Computed values

crystal  symmetry  case  method  remark  result
a-InGaZnO4 (cooling rate 270 K/ps)  -  metal with the most spin at an O vacancy holding one H (charge 0; with one electron trapped on metals)  LAK on r2SCAN geometries  not checked against measurements; a learned potential made the glass; the isotropic part lacks core polarization; such forms are almost never the stable ones; some sites may ionize in a larger cell; some sites aren't minima in HSE06; some sites have a separate and much higher structure than the next lower charge's  isotropic ¹¹⁵In hyperfine coupling (mean over 15 sites where that is In) 5506 MHz; isotropic ¹¹⁵In hyperfine coupling (lowest of 15 sites where that is In) 3001 MHz; isotropic ¹¹⁵In hyperfine coupling (highest of 15 sites where that is In) 7379 MHz; scatter (1σ) of the isotropic ¹¹⁵In hyperfine coupling (over 15 sites where that is In) 1452 MHz; isotropic ¹¹⁵In hyperfine coupling (mean over the 5 sites where it's bonded to 3 O) 5612 MHz; isotropic ¹¹⁵In hyperfine coupling (mean over the 6 sites where it's bonded to 4 O) 6160 MHz
a W vacancy near the interface of amorphous HfO2 on monolayer WS2  -  3.1 Å into the monolayer WS2 from interface 2, at a site bonded to 6 S  HSE06+D3(BJ)  one site in one model; the carrier is trapped on other atoms nearby; this method missed its lab check  isotropic W-183 hyperfine coupling of the atom with the most spin (charge state -2) -6.6 MHz
hydrogen transfer to the surface (SiH3Cl* → SiH2Cl* + H*) on Si-terminated TaSi2(10-12) with an initial Si adatom density of 11.8 nm⁻²  -  A = 1.53 nm²  harmonic transition-state theory on RPBE//rev-vdW-DF2  the reactant is unbound in this method, so this means little  log10 of the forward rate constant in s⁻¹ (200 °C) 6.7; log10 of the forward rate constant in s⁻¹ (300 °C) 7.6; log10 of the forward rate constant in s⁻¹ (400 °C) 8.3
the aqueous equilibrium [LaCl2(H2O)7]⁺ ⇌ [LaCl2(OH)(H2O)4] + 2 H2O + H⁺  -  -  r2SCAN-D4/SMD//B3LYP-D4 with 12 explicit outer waters  the same calculation in ωB97M-V/SMD missed its lab check; the method's mean absolute error on like measurements is 2.6 log units; a species often fell apart among outer waters  pKa at 25 °C 7.7
surface reaction MoOCl3_ads → MoOCl2_ads + Cl_ads on Mo(110) with 8.0 × 10¹⁴ cm⁻² of preadsorbed Cl  -  A = 1.12 nm²  rev-vdW-DF2  this method missed its lab check on clean surfaces' barriers; the barrier may be too high, as the path starts above the reactants' lowest state  energy of the transition state relative to the gas-phase reactant -0.08 eV; energy of the transition state less that on the clean surface, both relative to the gas 5.08 eV
amorphous SiO2 with one OH group per six Si atoms (Si36O75H6 model)  -  reaction Si-O + H2S → Si-SH + H-O of one molecule with one Si-O bond, reacted configuration for one typical 1.61 Å bond, starting first shell of attacked Si: 4 O, of departing O: 2 Si, starting angle at O 150°  r2SCAN+rVV10  the glass is a bond-switching model  Bader charge of the attacked Si 3.12 e; Bader charge of the leaving O -1.47 e; Bader charge of the molecule's S -0.68 e; Bader charge of the transferred H 0.66 e
hexagonal lanthanum(III) oxide  P-3m1, no. 164  La-site Cu  r2SCAN with HSE06 band edges  less sure for a partly filled d or f shell; r2SCAN misplaces the host's 4f levels; a charge may not be stable; a lower state may be missing; an unsure finite-size correction; the host's gap may be too narrow; this method missed its lab check  transition level above valence band (-2/-4) 5.01 eV; transition level below conduction band (-2/-4) 0.28 eV
amorphous In-Ga-Zn oxide (In:Ga:Zn = 2:3:1)  -  O atom (neighbours Ga at 1.86 Å (which has 4 O), Zn at 2.15 Å (5 O), In at 2.19 Å (5 O), In at 2.23 Å (6 O); 3.33 Å from the defect) at an O vacancy (charge 0; the missing O was bonded to 2 In and 2 Ga; nearest metals Ga at 1.7 Å, In at 1.9 Å, Ga at 2.6 Å, In at 2.7 Å and Ga at 3.6 Å)  LAK ΔSCF on r2SCAN geometries  not checked against measurements; a learned potential made the glass  core-level O 1s binding-energy shift (relative to its element's mean in the defect-free film) -0.61 eV
4H-carborundum  -  C-site N neighboring C-site N, 4H polytype, charge 0, on the C site with 4 Si at 1.89 Å and the C site with 4 Si at 1.88 to 1.90 Å, atom: N with 3 Si at 1.79 to 1.80 Å, part of the defect  PBEsol ΔSCF on r2SCAN geometries  such values missed their lab check  core-level N 1s binding-energy shift (relative to N on C's site at charge +1) -1.60 eV
the reaction Ru(acac)2(CO)2* → Ru(acac)(CO)2* + acac* on Ru(0001) precovered with 12.6 Si per nm²  -  1.59 nm² cell, acac: acetylacetonate  harmonic transition-state theory on rev-vdW-DF2  this method missed its lab check on clean surfaces' barriers; the layer has a lower arrangement that the search missed; the search may have missed a lower arrangement of the layer; the path may rise further; only an estimate, as no saddle converged; may be too fast, as any rise to the separated fragments isn't counted  log10 of the reaction probability per collision from the gas (300 °C) -4.7
Sb diffusion along the Σ11 (113)[1-10] symmetric tilt grain boundary in fcc Rh  -  -  RPBE  the same calculation in r2SCAN missed its lab check  segregation energy from its most stable site in bulk Rh (negative if bound) -0.30 eV
SiHBr3* → SiHBr2* + Br* on the Mo/Si-terminated (110) surface of tetragonal MoSi2  -  -  optB88-vdW//rev-vdW-DF2  not checked against measurements  reaction energy (each species adsorbed separately) -0.38 eV
gas-phase dissociative electron attachment e⁻ + CrCp(CO)2(NO) → CrCp(CO)2⁻ + NO  -  -  B2GP-PLYP-D3(BJ)//ωB97X-D3(BJ)  not checked against measurements; the double hybrid and the other functionals disagree; a ground state's spin is unsure  thermochemical threshold energy at 0 K 3.60 eV
amorphous In-Ga-O with In:Ga = 1:1  -  Ga atom (bonded to 4 O; 3.54 Å from the defect) at an O vacancy (charge +2; the missing O was bonded to 2 In and 2 Ga; nearest metals Ga at 2.0 Å, Ga at 2.1 Å, In at 2.4 Å, In at 2.5 Å and Ga at 3.2 Å)  LAK on r2SCAN geometries  such values missed their lab check; a learned potential made the glass  quadrupole coupling C_Q of ⁷¹Ga -17.0 MHz
bare (110) facet of In0.5Ga0.5As  -  removal of one surface atom as In(g), cell area 1.46 nm²  rev-vdW-DF2//r2SCAN+rVV10  not checked against measurements; an upper bound; the alloy is an ordered stand-in  removal energy (at the easiest site found, with any ligands taken from the surface) 3.91 eV
the reaction Ir(CH3C(O)CHC(CH2)O)* → Ir* + CH3C(O)CHC(CH2)O* on Ir(100)  -  -  RPBE//rev-vdW-DF2  the barrier may be too low, as DFT didn't follow the whole path  activation barrier from the adsorbed reactant 0.73 eV
gaseous HfH2  -  name: hafnium dihydride  ωB97M-V//ωB97X-D3(BJ)  spin-contaminated  adiabatic electron affinity 0.54 eV
beryllium-doped wurtzite ZnO (8.33% of cation sites)  -  (0001) film biaxially strained by +2%, one Zn44Be4O48 SQS, P reversal in 48 f.u., lowest path found, path unconstrained  r2SCAN+rVV10  -  volume per cation site (at the transition state) 23.01 Å³; c/a ratio (at the transition state) 1.560; calculated band gap (at the transition state) 1.5 eV
GaP (space group F-43m) doped with Mg to 1.5×10²¹ cm⁻³ (6.25% substitution of Ga)  -  neutral dopants on a regular lattice, r2SCAN cell of the dopant-free crystal, SOC off  TASK on r2SCAN geometries  not checked against measurements  Fermi level below the valence band edge (undoped host with as many holes in jellium) 0.353 eV
Si dangling bond backed by two O and one Si near the SiO2/Si(110) interface  -  1.4 Å into the amorphous SiO2 from interface 1, total charge 0, reaction: among the atoms of Si• + H2S, a step that breaks S-H and forms Si-H  RPBE  one path at one site in one model; the reactants have a lower arrangement; not checked against measurements  energy of the initial state relative to the neutral dangling bond alone and H2S in the gas 1.54 eV
amorphous In-Zn-O with In:Zn = 1:3  -  Zn atom (bonded to 4 O at 1.88 to 2.19 Å), undefected host, quenched structure no. 6  HSE06 on r2SCAN geometries  such values missed their lab check; a learned potential made the glass  quadrupole coupling C_Q of ⁶⁷Zn 31.4 MHz
initially clean Al(111) surface with Cl at a coverage of 14.5 × 10¹⁴ cm⁻²  -  recoil ejection of Cl from the surface, kick along the outward normal to the Cl atom, which has 1 Cl-Al bond to the surface and is outermost, 0.83 nm² cell at 0 K, one trajectory after a recoil of 4.307 eV, the departing fragment being the kicked atoms with any ligands that hung on them, less any that have broken away  r2SCAN molecular dynamics  -  rise of the departing fragment (at 254.03 fs) 3.55 Å; rise of the departing fragment (at 347.09 fs) 4.00 Å
luzonite Ga0.75Al0.25As  P-43m, no. 215  Al-site Ge, ordered alloy  r2SCAN with HSE06 band edges  this method missed its lab check  transition level above valence band (+1/0) 1.62 eV; transition level below conduction band (+1/0) 0.05 eV
hydrogen-occupied oxygen vacancy (one H) in a-Al-Sn-Zn-O, metal atomic ratio Al:Sn:Zn = 1:2:4  -  q = -1, d(H–Zn) = 1.64 Å, 1.77 Å, d_min(H···O) = 2.75 Å  r2SCAN meta-GGA  a learned potential made the glass; this method's wavenumbers just missed their lab check  highest harmonic wavenumber of H 1621 cm-1; Bader charge of H -0.46 e
homogeneous gas-phase protolytic reaction between SiCl3F and HF producing SiCl2F2 and HCl  -  -  transition-state theory with Eckart tunneling on ωB97M-V//ωB97X-D3(BJ)  this method missed its lab check on rates  log10 of the reaction probability per collision (100 °C, high-pressure limit) -19.8; log10 of the reaction probability per collision (200 °C, high-pressure limit) -16.5; log10 of the reaction probability per collision (300 °C, high-pressure limit) -14.3; log10 of the reaction probability per collision (400 °C, high-pressure limit) -12.7
ZnSe:Ga (F-43m, N_Ga = 3.4×10²⁰ cm⁻³, 1.56% of Zn sites)  -  neutral dopants on a regular lattice, r2SCAN cell of the dopant-free crystal, SOC off  r2SCAN meta-GGA  not checked against measurements; one dopant per cell can't show mixed charge states  number of free electrons per dopant 1
the aqueous half-reaction [SbOF4(OH)]²⁻ + 2 H⁺ + 2 e⁻ ⇌ [SbF4(OH)]²⁻ + H2O  -  -  ωB97M-V/SMD//B3LYP-D4 with 12 explicit outer waters plus a DLPNO-CCSD(T) correction found without them  the method's mean absolute error on like measurements is 0.08 V  standard reduction potential vs SHE 0.50 V
amorphous indium gallium zinc oxide with an atomic ratio of In:Ga:Zn = 3:2:1  -  O atom (of a hydroxyl; neighbours Ga at 2.02 Å (which has 5 O), In at 2.16 Å (5 O), In at 2.27 Å (6 O); H at 0.996 Å; 1.0 Å from the defect) at an O vacancy holding two H (charge +2; as one H on metal and a hydroxyl; the missing O was bonded to 2 In, 1 Ga and 1 Zn; nearest metals Zn at 1.8 Å, Ga at 1.9 Å, In at 2.8 Å, In at 2.8 Å and In at 3.2 Å)  LAK ΔSCF on r2SCAN geometries  a learned potential made the glass; without the cell's charged background, about 0.2 eV higher per unit of positive charge  core-level O 1s binding-energy shift (relative to its element's mean in the defect-free film) 1.93 eV
rutile (titania)  -  H at an interstitial site neighboring H at an interstitial site, charge 0, spin 1, about C1 symmetry, nucleus: Ti with 6 O at 1.99 to 2.04 Å, 7.49 Å from the atom with the most spin  HSE06 hybrid DFT  hardly checked against measurements for such a metal; much of the isotropic part may be the PAW potential's error; the orbital term is left out, and may be large  principal ⁴⁷Ti hyperfine value (smallest in size) 5.56 MHz; principal ⁴⁷Ti hyperfine value (middle in size) 10.7 MHz; principal ⁴⁷Ti hyperfine value (largest in size) 27.9 MHz; core-polarization part of the isotropic ⁴⁷Ti hyperfine coupling 23.6 MHz
amorphous Si3N4 at surface coverages of 4.3 nm⁻² for NH2 and 4.3 nm⁻² for NH  -  band of the antisymmetric N-C stretch of CH3 bonded to N (mixed with the rock of CH3 bonded to N; the lower in wavenumber of 2 such; one mode per cell) at the reacting site after the step N-H* + Hf(NMe2)4 → N-Hf(NMe2)3* + HNMe2, simulation cell of 1.2 nm²  rev-vdW-DF2  such values missed their lab check in r2SCAN+rVV10; one small patch, and a learned potential made the glass; the product may have lower forms  harmonic wavenumber 1011 cm-1
hydroxylated β-Ga2O3(010), with 5.8 terminal OH and 5.8 bridging OH per nm²  -  reaction OH* + H2O2 → OOH* + H2O (surface group's replacement), 1.37 nm² cell  RPBE//r2SCAN+rVV10  not checked against measurements; the path ends above the lowest product, and the step's own rise may be far lower  overall barrier (largest rise from any state to a later one, desorption included) 0.80 eV
gaseous CH3CF=CH2  -  name: 2-fluoropropene  G0W0@ωB97X-D3(BJ)//ωB97X-D3(BJ)  not checked against measurements  binding energy of occupied level 10 (counted from the highest, with levels of like energy grouped) 23.3 eV; binding energy of occupied level 11 (counted from the highest, with levels of like energy grouped) 25.5 eV; binding energy of occupied level 12 (counted from the highest, with levels of like energy grouped) 37.9 eV